First-principles data

Within DFT-r2SCAN, Li$_3$Y$_3$HfS$_8$ in R$\bar{3}$m, No. 166 is found to have a square root of the per-axis mean-square displacement (MSD) of Li at 0 K of 0.115 Å, a square root of the per-axis mean-square displacement (MSD) of Y at 0 K of 0.041 Å, a square root of the per-axis mean-square displacement (MSD) of Hf at 0 K of 0.034 Å and a square root of the per-axis mean-square displacement (MSD) of S at 0 K of 0.051 Å.

Within DFT-r2SCAN, Li$_3$BS$_3$ in Pnma, No. 62 is found to have a square root of the per-axis mean-square displacement (MSD) of Li at 0 K of 0.098 Å, a square root of the per-axis mean-square displacement (MSD) of B at 0 K of 0.064 Å and a square root of the per-axis mean-square displacement (MSD) of S at 0 K of 0.060 Å.

Nd$_2$O$_2$Te in I4/mmm, No. 139 was studied in DFT-r2SCAN, where its square root of the per-axis mean-square displacement (MSD) of Nd at 0 K equals 0.033 Å, its square root of the per-axis mean-square displacement (MSD) of O at 0 K equals 0.054 Å and its square root of the per-axis mean-square displacement (MSD) of Te at 0 K equals 0.042 Å.

SrZnPdF6 in P312 was studied in DFT-r2SCAN, where its square root of the per-axis mean-square displacement (MSD) of Sr at 0 K equals 0.043 Å, its square root of the per-axis mean-square displacement (MSD) of Zn at 0 K equals 0.045 Å, its square root of the per-axis mean-square displacement (MSD) of Pd at 0 K equals 0.039 Å and its square root of the per-axis mean-square displacement (MSD) of F at 0 K equals 0.069 Å.

Within r2SCAN+U, ScGeMoO$_6$ in P4$_2$nm, No. 102 is found to have a square root of the per-axis mean-square displacement (MSD) of Sc at 0 K of 0.041 Å, a square root of the per-axis mean-square displacement (MSD) of Ge at 0 K of 0.034 Å, a square root of the per-axis mean-square displacement (MSD) of Mo at 0 K of 0.030 Å and a square root of the per-axis mean-square displacement (MSD) of O at 0 K of 0.053 Å.

Within DFT-r2SCAN, CaZnP in C2/m, No. 12 is found to have a square root of the per-axis mean-square displacement (MSD) of Ca at 0 K of 0.052 Å, a square root of the per-axis mean-square displacement (MSD) of Zn at 0 K of 0.047 Å and a square root of the per-axis mean-square displacement (MSD) of P at 0 K of 0.051 Å.

Within DFT-r2SCAN, Ba2Sc2O5 in P4/mmm is found to have a square root of the per-axis mean-square displacement (MSD) of Ba at 0 K of 0.039 Å, a square root of the per-axis mean-square displacement (MSD) of Sc at 0 K of 0.040 Å and a square root of the per-axis mean-square displacement (MSD) of O at 0 K of 0.065 Å.

SnV$_3$O$_8$ in P1, No. 1 was studied in r2SCAN+U, where its square root of the per-axis mean-square displacement (MSD) of Sn at 0 K equals 0.030 Å, its square root of the per-axis mean-square displacement (MSD) of V at 0 K equals 0.036 Å and its square root of the per-axis mean-square displacement (MSD) of O at 0 K equals 0.053 Å.

Within r2SCAN+rVV10, 2H-NbS2 in P63/mmc is found to have a square root of the per-axis mean-square displacement (MSD) of Nb at 0 K of 0.036 Å and a square root of the per-axis mean-square displacement (MSD) of S at 0 K of 0.048 Å.

Ba$_4$CuSb$_3$O$_{12}$ in Im$\bar{3}$m, No. 229 was studied in DFT-r2SCAN, where its square root of the per-axis mean-square displacement (MSD) of Ba at 0 K equals 0.036 Å, its square root of the per-axis mean-square displacement (MSD) of Cu at 0 K equals 0.050 Å, its square root of the per-axis mean-square displacement (MSD) of Sb at 0 K equals 0.029 Å and its square root of the per-axis mean-square displacement (MSD) of O at 0 K equals 0.061 Å.

Within DFT-r2SCAN, TiNiGe half-Heusler is found to have a square root of the per-axis mean-square displacement (MSD) of Ti at 0 K of 0.039 Å, a square root of the per-axis mean-square displacement (MSD) of Ni at 0 K of 0.038 Å and a square root of the per-axis mean-square displacement (MSD) of Ge at 0 K of 0.036 Å.

Within DFT-r2SCAN, LaIr2Ge2 in P4/nmm is found to have a square root of the per-axis mean-square displacement (MSD) of La at 0 K of 0.036 Å, a square root of the per-axis mean-square displacement (MSD) of Ir at 0 K of 0.031 Å and a square root of the per-axis mean-square displacement (MSD) of Ge at 0 K of 0.038 Å.